DFT results

Within r2SCAN, a (010)-oriented surface of vanadium tungsten silicide (VWSi<sub>4</sub>) (Cmmm, No. 65) (thickness t = 3.9 Å) is found to have an E<sub>vac</sub> − E<sub>F</sub> of 4.43 eV.

The P<sub>S</sub> defect (1-fold site) in a sheet of As<sub>2</sub>SSe<sub>2</sub> (with 16.7% phosphorus) was studied in AM05 (remark: doubtful), where its E<sub>vac</sub> − E<sub>F</sub> equals 5.00 eV.

A (110)-oriented surface of hafnium titanium carbide (Hf<sub>2</sub>TiC<sub>3</sub>) (I4/mmm, No. 139) (thickness t = 11.3 Å) was studied in vdW-DF-cx, where its E<sub>vac</sub> − E<sub>F</sub> equals 4.31 eV.

Within LDA, a 2D sheet of tantalum tin selenide (TaSnSe<sub>4</sub>) (P2/m, No. 10) (thickness of 3 layers) is found to have an E<sub>vac</sub> − E<sub>F</sub> of 5.59 eV.

Within PBE, a (100)-oriented surface of copper thallium telluride (Cu<sub>2</sub>TlTe<sub>2</sub>) (I4/mmm, No. 139) (thickness t = 3.9 Å) is found to have an E<sub>vac</sub> − E<sub>F</sub> of 4.90 eV.

In experiments on Ag (Fm-3m), the work function is 4.7 eV (mean of literature values). Within PBE+D3(BJ), the (0001) surface of hcp Ag (P63/mmc) (21.1 Å film) (remark: doubtful: the k-mesh, or the interpolation on it, may be too coarse) is found to have an E<sub>vac</sub> − E<sub>F</sub> of 4.46 eV.

The neutral Vac<sub>Ge</sub> defect in a sheet of germanium carbide (32-atom host supercell) was studied in LDA, where its E<sub>vac</sub> − E<sub>F</sub> equals 5.10 eV.

A slab model of the (100) surface of AgAl<sub>3</sub> intermetallic (approximately 10 Å thick, {111} in cubic notation) was studied in r2SCAN, where its E<sub>vac</sub> − E<sub>F</sub> equals 4.07 eV.

Within PBE, a slab model of the (010) surface of barium aluminum antimonide (Ba<sub>2</sub>AlSb) (ca. 10 Å thick, in the ordered crystal's own setting) is found to have an E<sub>vac</sub> − E<sub>F</sub> of 2.83 eV.

In the lab, TaN (phase not stated) shows a work function of 4.3 eV (film, approximate, gate metal). Within PBE, the (11-20) surface of θ-TaN (P-6m2) (7.3 Å film) is found to have an E<sub>vac</sub> − E<sub>F</sub> of 4.40 eV.

Within PBE, a (110)-oriented surface of TiWMoNi intermetallic (F-43m, No. 216) (thickness t = 6.6 Å) is found to have an E<sub>vac</sub> − E<sub>F</sub> of 4.57 eV.

Within PBEsol, the titanium(III) phosphide(11-20) surface (P6<sub>3</sub>/mmc, No. 194) (thickness t = 8.6 Å) is found to have an E<sub>vac</sub> − E<sub>F</sub> of 4.31 eV.